Computed values

Zn4OTe3 (P-43m), -1.5% biaxial strain in the (001) plane by AM05 -> average volume per atom 23 Å³ per atom
BiNiIn2AgSb (C2), at 4 GPa by HSE06 -> D(E) averaged from about 0.2 eV below to about 0.2 eV above EF 0.392 states/eV per atom
ZrNi5 (Cmmm), +0.8% uniaxial strain along [010] by HSE06 -> frequency of the lowest Γ-point optical mode (negative values denote imaginary frequencies) 134.5 cm⁻¹
MgLu2O4 (Imma) by r2SCAN (remark: without LO-TO splitting) -> top zone-centre optical mode 683 cm⁻¹
BiInY6O2 (Fm-3m), -0.5% uniaxial strain along [110] by PBEsol -> average volume per atom 21 Å³ per atom
rock-salt BaTe (Fm-3m), +3% biaxial strain in the (110) plane by PBEsol (remark: without LO-TO splitting) -> top zone-centre optical mode 96 cm⁻¹
CrTi2 (Cmcm), -1% biaxial strain in the (001) plane by r2SCAN -> frequency of the lowest Γ-point optical mode (negative values denote imaginary frequencies) 118.0 cm⁻¹
Mg6BeSe3Te4 (R3m) by r2SCAN -> calculated band-gap energy 2.5 eV